Compound, Space group, Theory, Unit-cell parameter a [angstrom], Lattice parameter b [angstrom], c lattice constant [angstrom], Mass density [g/cc], Average nearest-neighbour interatomic distance [angstrom], min. internuclear distance [angstrom]
SnPb2S3, "Immm, #71", GGA-PBEsol, 4.126, 5.841, 12.39, 7.000, 2.896, 2.870